According to r²SCAN, TiNb (Pm-3m, #221) has a volume of 17.3 Å³/atom.